DFT results

[r2SCAN] orthorhombic HfAsSe [Immm, no. 71]: average net Bader charge per Hf atom = 1.89 e, average net Bader charge per As atom = -0.86 e, average net Bader charge per Se atom = -1.03 e
[r2SCAN+U] monoclinic MnSb2O6Te [C2/c, no. 15]: average net Bader charge per Mn atom = 1.55 e, average net Bader charge per Sb atom = 1.94 e, average net Bader charge per O atom = -1.29 e, average net Bader charge per Te atom = 2.33 e